When cubic Ag2 Hf1 Zn1 (space group Fm-3m, No. 225) is calculated with HSE06, the formation enthalpy is -0.01 eV atom⁻¹. We ran r2SCAN+SOC on orthorhombic Ba3 Cd1 Sr1 Zn1 (space group Amm2, No. 38) and found that its formation enthalpy is -0.19 eV atom⁻¹. When cubic Cu1 In1 La2 (space group Fm-3m, No. 225) is calculated with r2SCAN+SOC, the formation enthalpy is -0.33 eV atom⁻¹. We ran HSE06 on orthorhombic As3 Ga2 In4 P3 (space group Pmm2, No. 25) and found that its formation enthalpy is -0.37 eV atom⁻¹.